compound	symmetry	case	functional	remark	result
NbS	#164	substitutional cadmium on the niobium site (CdNb), 1-in-18 replacement	HSE06 hybrid DFT	-	substitution energy E_sub 2.2 eV
TlSe-type InTe	-	-	DFT (PBEsol)	-	shear modulus (VRH average) 17.55 GPa; Hill-averaged Young's modulus 43.40 GPa; single-crystal elastic constant C11 43.68 GPa; single-crystal elastic constant C12 15.07 GPa; single-crystal elastic constant C13 17.37 GPa; single-crystal elastic constant C33 64.52 GPa
(110)-oriented TaRu3Si2 surface	#123	thickness t = 8.2 Å	HSE06 hybrid DFT	-	work function 4.8 eV
YScPt2	#11	-	r2SCAN meta-GGA	-	lattice parameter a 5.736 Å; unit cell dimension b 4.524 Å; c-axis lattice parameter 6.572 Å
Ba6FeCoC8	#2	-	r2SCAN meta-GGA	-	net magnetization 0.1 μB/atom
FeF2	C2/m	(110) surface, 12.0 Å film	HSE06 hybrid DFT	not the ground state	calculated electronic band gap 2.8 eV
Fe3CoPtNi	P4mm	-	DFT (PBEsol)	-	net magnetization 1.8 μB/atom
Ti6Mo2Al3Co	#65	-	r2SCAN meta-GGA	-	net magnetization 0.1 μB/atom